DFT results

θ-aluminum(III) oxide(100) slab (space group C2/m), 17.2 Å thin film; GGA-PBE; theoretical band gap: 4.31 eV [experimental value: bulk Al2O3 (θ, C2/m): band gap = 7.4 eV]
zinc blende iron mononitride(110) slab, 10.3 Å thin film; DFT-LDA (remark: doubtful); theoretical band gap: 0.00 eV